AlSnTe (No. 12) by rVV10 -> shear modulus (Hill average) 13.44 GPa, Young's modulus (Hill average) 34.65 GPa, Poisson's ratio (Hill average) 0.289
Co4Hf3Ir4Sc4Zr (No. 215) by PET-OMat-S (machine-learned potential) -> shear modulus (Hill average) 67.26 GPa, Young's modulus (Hill average) 176.0 GPa, highest zone-centre vibration of the computed cell 282.2 cm⁻¹, energy of mixing from ScHfIrCo and ScZrIrCo in the F-43m structure 0.287 meV/atom, Poisson's ratio (Hill average) 0.308, longitudinal speed of sound in a polycrystal 4.637 km/s
CuSc5Zn4 (No. 123) by PET-MAD-S 1.6 (machine-learned potential) -> shear modulus (Hill average) 41.51 GPa, Young's modulus (Hill average) 104.6 GPa, elastic constant C11 114.1 GPa, elastic constant C12 51.65 GPa, elastic constant C13 53.41 GPa, elastic constant C33 109.9 GPa
Nb2Ni7 (No. 12) by MACE-MPA-0 (machine-learned potential) -> shear modulus (Hill average) 87.82 GPa, Young's modulus (Hill average) 233.5 GPa, Poisson's ratio (Hill average) 0.329
RbTlIn2I4 (P2/m) by HSE -> shear modulus (Hill average) 5.53 GPa, Young's modulus (Hill average) 14.51 GPa, Poisson's ratio (Hill average) 0.312, longitudinal speed of sound in a polycrystal 2.089 km/s, transverse speed of sound in a polycrystal 1.091 km/s, elastic Debye temperature 101.5 K
Sc4GaC2Bi (P-6m2) by PET-OMat-S (machine-learned potential) -> shear modulus (Hill average) 57.79 GPa, Young's modulus (Hill average) 141.8 GPa, elastic constant C11 184.4 GPa, elastic constant C12 61.23 GPa, elastic constant C13 29.79 GPa, elastic constant C33 172.3 GPa
AuNi4Sc (No. 216) by MACE-MPA-0 (machine-learned potential) -> shear modulus (Hill average) 73.63 GPa, Young's modulus (Hill average) 191.3 GPa, elastic constant C11 247.0 GPa, elastic constant C12 114.9 GPa, elastic constant C44 79.17 GPa, Poisson's ratio (Hill average) 0.299
CdClF2Tl (No. 99) by DFT-LDA -> shear modulus (Hill average) 10.20 GPa, Young's modulus (Hill average) 28.58 GPa, elastic constant C11 93.16 GPa, elastic constant C12 45.35 GPa
AgAuPdSc (No. 119) by PET-MAD-S 1.6 (machine-learned potential) (remark: doubtful: it relaxed to a cell whose proportions differ from the given one's by over 8%) -> shear modulus (Hill average) 42.23 GPa, Young's modulus (Hill average) 112.7 GPa, elastic constant C11 148.0 GPa, elastic constant C12 80.79 GPa, elastic constant C13 103.0 GPa, elastic constant C33 156.4 GPa
Ag5Cu3 (No. 12) by SevenNet-l3i5 (machine-learned potential) -> shear modulus (Hill average) 25.19 GPa, Young's modulus (Hill average) 69.89 GPa, Poisson's ratio (Hill average) 0.388, longitudinal speed of sound in a polycrystal 3.777 km/s, transverse speed of sound in a polycrystal 1.619 km/s, elastic Debye temperature 217.2 K
zirconium digermanide (ZrGe2) (No. 11) by SevenNet-l3i5 (machine-learned potential) -> shear modulus (Hill average) 46.49 GPa, Young's modulus (Hill average) 122.1 GPa, Poisson's ratio (Hill average) 0.314, longitudinal speed of sound in a polycrystal 4.926 km/s, transverse speed of sound in a polycrystal 2.567 km/s, elastic Debye temperature 323.0 K
CoNi2W (No. 40) by r²SCAN -> shear modulus (Hill average) 114.9 GPa, Young's modulus (Hill average) 303.4 GPa, highest zone-centre vibration of the computed cell 288.2 cm⁻¹, Poisson's ratio (Hill average) 0.321, longitudinal speed of sound in a polycrystal 5.775 km/s, transverse speed of sound in a polycrystal 2.968 km/s